Calculated properties

PBEsol on HSE06 geometries run on 4H-carborundum, rhenium substituting for silicon, 4H polytype, charge 0, spin 1/2, on the hexagonal site of Si, about Cs symmetry, nucleus: Re with 4 C at 2.00 to 2.01 Å, part of the defect and with the most spin (remark: transition-metal guests' couplings missed their lab check; a mean over unlike nuclei or directions; the orbital term is left out, and may be large) finished: anisotropic ¹⁸⁷Re hyperfine constant b (A∥ = a + 2b) = 159 MHz